Hf₄Ir₄Co₂Ni₂Al₃Ga [Fmm2]
functional: MACE-MPA-0 (machine-learned potential)
formation energy per atom: -0.76 eV per atom